Q: What does r2SCAN + a Boltzmann size-effect model give for D022 Al3Hf [I4/mmm] (Al3Ti-type (D0_22) monocrystal with (100) top facet, current flow along [010], zero surface specularity) (remark: not checked against measurements; its bulk resistivity comes from a calculation that missed its lab check)?
A: The electrical resistivity as a 5 nm thin film at 295 K is 29.9 uOhm cm, the electrical resistivity as a 10 nm thin film at 295 K is 20.2 uOhm cm and the electrical resistivity as a 20 nm thin film at 295 K is 14.6 uOhm cm.

Q: What does r2SCAN + a Boltzmann size-effect model give for δ-Ni3Sb ((001) top surface, current along [100], single crystal, fully diffuse surfaces, setting with a < b) (remark: not checked against measurements; its bulk resistivity comes from a calculation that missed its lab check)?
A: The electrical resistivity as a 5 nm thin film at 295 K is 14.4 uOhm cm, the electrical resistivity as a 10 nm thin film at 295 K is 11.6 uOhm cm and the electrical resistivity as a 20 nm thin film at 295 K is 10.1 uOhm cm.

Task: estimate the r2SCAN + a Boltzmann size-effect model result for ZrP (zirconium monophosphide) [Fm-3m] ((001)-oriented single crystal, current direction [110], completely diffuse boundary scattering at the surfaces) (remark: not checked against measurements; its bulk resistivity comes from a calculation that missed its lab check).
Answer: electrical resistivity as a 5 nm thin film at 295 K 32.9 uOhm cm, electrical resistivity as a 10 nm thin film at 295 K 30.3 uOhm cm and electrical resistivity as a 20 nm thin film at 295 K 29.0 uOhm cm

Q: What does RPBE + a Boltzmann size-effect model give for ScCu2 [I4/mmm] (averaged over orientations, single crystal with fully diffuse surfaces) (remark: not checked against measurements; its bulk resistivity comes from a calculation that missed its lab check)?
A: The electrical resistivity as a 5 nm thin film at 295 K is 26.2 uOhm cm, the electrical resistivity as a 10 nm thin film at 295 K is 19.4 uOhm cm, the electrical resistivity as a 20 nm thin film at 295 K is 15.7 uOhm cm and the electrical resistivity as a 50 nm thin film at 295 K is 13.5 uOhm cm.

Task: estimate the r2SCAN + a Boltzmann size-effect model result for rock-salt LuS [Fm-3m] ((111) top surface, current in that plane and perpendicular to [10-1], single crystal with fully diffuse surfaces) (remark: not checked against measurements; its bulk resistivity comes from a calculation that missed its lab check; the phonons aren't converged).
Answer: electrical resistivity as a 5 nm thin film at 295 K 36.9 uOhm cm, electrical resistivity as a 10 nm thin film at 295 K 31.1 uOhm cm and electrical resistivity as a 20 nm thin film at 295 K 28.5 uOhm cm

Task: estimate the RPBE + a Boltzmann size-effect model result for delta-Ni5Ga3 (averaged over orientations, grain-boundary-free, specularity parameter 0, a shorter than b) (remark: not checked against measurements; its bulk resistivity comes from a calculation that missed its lab check).
Answer: electrical resistivity as a 5 nm thin film at 295 K 29.8 uOhm cm, electrical resistivity as a 10 nm thin film at 295 K 23.2 uOhm cm, electrical resistivity as a 20 nm thin film at 295 K 19.7 uOhm cm and electrical resistivity as a 50 nm thin film at 295 K 17.6 uOhm cm

Q: What does r2SCAN + a Boltzmann size-effect model give for V3B2 (vanadium boride) [P4/mbm] (monocrystalline, zero surface specularity, mean over crystallographic orientations) (remark: not checked against measurements; its bulk resistivity comes from a calculation that missed its lab check)?
A: The electrical resistivity as a 5 nm thin film at 295 K is 24.2 uOhm cm, the electrical resistivity as a 10 nm thin film at 295 K is 17.5 uOhm cm, the electrical resistivity as a 20 nm thin film at 295 K is 13.8 uOhm cm and the electrical resistivity as a 50 nm thin film at 295 K is 11.5 uOhm cm.

Task: estimate the r2SCAN + a Boltzmann size-effect model result for YCo2B2 (yttrium cobalt boride) [I4/mmm] ((001)-oriented single crystal, current in the (001) plane at 90° to [100], completely diffuse boundary scattering at the surfaces) (remark: not checked against measurements; its bulk resistivity comes from a calculation that missed its lab check).
Answer: electrical resistivity as a 5 nm thin film at 295 K 36.3 uOhm cm, electrical resistivity as a 10 nm thin film at 295 K 26.0 uOhm cm and electrical resistivity as a 20 nm thin film at 295 K 20.1 uOhm cm

Task: estimate the r2SCAN + a Boltzmann size-effect model result for CuS2 (copper disulfide) [Pnnm] ((111)-oriented single crystal, current in the (111) plane at 90° to [10-1], completely diffuse boundary scattering at the surfaces) (remark: not checked against measurements; its bulk resistivity comes from a calculation that missed its lab check).
Answer: electrical resistivity as a 5 nm thin film at 295 K 41.0 uOhm cm, electrical resistivity as a 10 nm thin film at 295 K 32.8 uOhm cm and electrical resistivity as a 20 nm thin film at 295 K 28.8 uOhm cm

Task: estimate the r2SCAN + a Boltzmann size-effect model result for L12 MgAg3 [Pm-3m] ((110)-oriented single crystal, current in the (110) plane at 90° to [001], completely diffuse boundary scattering at the surfaces) (remark: not checked against measurements; its bulk resistivity comes from a calculation that missed its lab check).
Answer: electrical resistivity as a 5 nm thin film at 295 K 13.0 uOhm cm, electrical resistivity as a 10 nm thin film at 295 K 8.19 uOhm cm and electrical resistivity as a 20 nm thin film at 295 K 5.58 uOhm cm

Task: estimate the r2SCAN + a Boltzmann size-effect model result for C49 zirconium disilicide ((100)-oriented single crystal, current direction [001], completely diffuse boundary scattering at the surfaces) (remark: not checked against measurements; its bulk resistivity comes from a calculation that missed its lab check).
Answer: electrical resistivity as a 5 nm thin film at 295 K 31.8 uOhm cm, electrical resistivity as a 10 nm thin film at 295 K 22.6 uOhm cm and electrical resistivity as a 20 nm thin film at 295 K 17.4 uOhm cm

Q: What does r2SCAN + a Boltzmann size-effect model give for CaPd5 [P6/mmm] ((10-10) top surface, current in that plane and perpendicular to [0001], single crystal with fully diffuse surfaces) (remark: not checked against measurements; its bulk resistivity comes from a calculation that missed its lab check)?
A: The electrical resistivity as a 5 nm thin film at 295 K is 35.3 uOhm cm, the electrical resistivity as a 10 nm thin film at 295 K is 28.8 uOhm cm and the electrical resistivity as a 20 nm thin film at 295 K is 25.2 uOhm cm.

Task: estimate the r2SCAN + a Boltzmann size-effect model result for AuCu3-type lanthanum tristannide ((111)-oriented single crystal, current direction [10-1], completely diffuse boundary scattering at the surfaces) (remark: not checked against measurements; its bulk resistivity comes from a calculation that missed its lab check; the lattice has imaginary phonons at 295 K in one or more functionals).
Answer: electrical resistivity as a 5 nm thin film at 295 K 35.2 uOhm cm, electrical resistivity as a 10 nm thin film at 295 K 30.9 uOhm cm and electrical resistivity as a 20 nm thin film at 295 K 28.8 uOhm cm

Q: What does r2SCAN + a Boltzmann size-effect model give for fluorite-type platinum dialuminide [Fm-3m] ((001)-oriented single crystal, current direction [110], completely diffuse boundary scattering at the surfaces) (remark: not checked against measurements; its bulk resistivity comes from a calculation that missed its lab check)?
A: The electrical resistivity as a 5 nm thin film at 295 K is 15.6 uOhm cm, the electrical resistivity as a 10 nm thin film at 295 K is 11.5 uOhm cm and the electrical resistivity as a 20 nm thin film at 295 K is 9.16 uOhm cm.

Q: What does PBEsol + a Boltzmann size-effect model give for anti-rutile dititanium nitride (monocrystalline, zero surface specularity, mean over crystallographic orientations) (remark: not checked against measurements; its bulk resistivity comes from a calculation that missed its lab check)?
A: The electrical resistivity as a 5 nm thin film at 295 K is 40.1 uOhm cm, the electrical resistivity as a 10 nm thin film at 295 K is 32.2 uOhm cm, the electrical resistivity as a 20 nm thin film at 295 K is 28.2 uOhm cm and the electrical resistivity as a 50 nm thin film at 295 K is 26.0 uOhm cm.

Task: estimate the r2SCAN + SOC + a Boltzmann size-effect model result for HfNi2Si2 (hafnium nickel silicide) [I4/mmm] (monocrystalline, zero surface specularity, mean over crystallographic orientations) (remark: not checked against measurements; its bulk resistivity comes from a calculation that missed its lab check).
Answer: electrical resistivity as a 5 nm thin film at 295 K 23.5 uOhm cm, electrical resistivity as a 10 nm thin film at 295 K 18.4 uOhm cm, electrical resistivity as a 20 nm thin film at 295 K 15.7 uOhm cm and electrical resistivity as a 50 nm thin film at 295 K 14.1 uOhm cm

Task: estimate the r2SCAN + a Boltzmann size-effect model result for ScGe2 (scandium digermanide) [Cmcm] ((101)-oriented single crystal, current in the (101) plane at 90° to [10-1], completely diffuse boundary scattering at the surfaces) (remark: not checked against measurements; its bulk resistivity comes from a calculation that missed its lab check).
Answer: electrical resistivity as a 5 nm thin film at 295 K 53.9 uOhm cm, electrical resistivity as a 10 nm thin film at 295 K 42.3 uOhm cm and electrical resistivity as a 20 nm thin film at 295 K 36.4 uOhm cm

Q: What does r2SCAN + a Boltzmann size-effect model give for Ti2AlC MAX phase ((11-20)-oriented single crystal, current direction [1-100], completely diffuse boundary scattering at the surfaces) (remark: not checked against measurements; its bulk resistivity comes from a calculation that missed its lab check)?
A: The electrical resistivity as a 5 nm thin film at 295 K is 17.3 uOhm cm, the electrical resistivity as a 10 nm thin film at 295 K is 13.3 uOhm cm and the electrical resistivity as a 20 nm thin film at 295 K is 10.9 uOhm cm.

Q: What does PBEsol + a Boltzmann size-effect model give for CaNi2Si (calcium nickel silicide) [P63/mmc] (monocrystalline, zero surface specularity, mean over crystallographic orientations) (remark: not checked against measurements; its bulk resistivity comes from a calculation that missed its lab check)?
A: The electrical resistivity as a 5 nm thin film at 295 K is 34.7 uOhm cm, the electrical resistivity as a 10 nm thin film at 295 K is 26.1 uOhm cm, the electrical resistivity as a 20 nm thin film at 295 K is 21.5 uOhm cm and the electrical resistivity as a 50 nm thin film at 295 K is 18.8 uOhm cm.

Task: estimate the r2SCAN + a Boltzmann size-effect model result for 6R-CaSi2 [R-3m] ((10-10) top surface, current along [-12-10], single crystal with fully diffuse surfaces) (remark: not checked against measurements; its bulk resistivity comes from a calculation that missed its lab check).
Answer: electrical resistivity as a 5 nm thin film at 295 K 65.5 uOhm cm, electrical resistivity as a 10 nm thin film at 295 K 47.6 uOhm cm and electrical resistivity as a 20 nm thin film at 295 K 37.3 uOhm cm

Task: estimate the PBEsol + a Boltzmann size-effect model result for Ta2Be intermetallic [I4/mcm] (monocrystalline, zero surface specularity, mean over crystallographic orientations) (remark: not checked against measurements; its bulk resistivity comes from a calculation that missed its lab check).
Answer: electrical resistivity as a 5 nm thin film at 295 K 49.4 uOhm cm, electrical resistivity as a 10 nm thin film at 295 K 42.9 uOhm cm, electrical resistivity as a 20 nm thin film at 295 K 39.8 uOhm cm and electrical resistivity as a 50 nm thin film at 295 K 38.0 uOhm cm

Task: estimate the r2SCAN + a Boltzmann size-effect model result for cuprostibite (dicopper antimonide) ((110)-oriented single crystal, current direction [1-10], completely diffuse boundary scattering at the surfaces) (remark: not checked against measurements; its bulk resistivity comes from a calculation that missed its lab check).
Answer: electrical resistivity as a 5 nm thin film at 295 K 17.7 uOhm cm, electrical resistivity as a 10 nm thin film at 295 K 13.3 uOhm cm and electrical resistivity as a 20 nm thin film at 295 K 10.9 uOhm cm

Task: estimate the r2SCAN + a Boltzmann size-effect model result for C15 Al2La ((001)-oriented single crystal, current in the (001) plane at 90° to [110], completely diffuse boundary scattering at the surfaces) (remark: not checked against measurements; its bulk resistivity comes from a calculation that missed its lab check).
Answer: electrical resistivity as a 5 nm thin film at 295 K 70.5 uOhm cm, electrical resistivity as a 10 nm thin film at 295 K 60.8 uOhm cm and electrical resistivity as a 20 nm thin film at 295 K 55.9 uOhm cm

Q: What does RPBE + a Boltzmann size-effect model give for MnP-type PdSi [Pnma] (averaged over orientations, single crystal with fully diffuse surfaces) (remark: not checked against measurements; its bulk resistivity comes from a calculation that missed its lab check)?
A: The electrical resistivity as a 5 nm thin film at 295 K is 31.5 uOhm cm, the electrical resistivity as a 10 nm thin film at 295 K is 24.5 uOhm cm, the electrical resistivity as a 20 nm thin film at 295 K is 20.8 uOhm cm and the electrical resistivity as a 50 nm thin film at 295 K is 18.6 uOhm cm.